Within GGA-PBEsol, wurtzite AlN with 16.7% Zn and 16.7% Si on the cation sublattice ((0001) film, biaxial strain ε = +3%, one quasi-random cation arrangement in an Al₃₂Zn₈Si₈N₄₈ cell) (remark: the same calculation in r2SCAN+rVV10 missed its lab check) is found to have an ε∞ perpendicular to c of 4.97 and an optical dielectric constant along the c-axis of 5.12.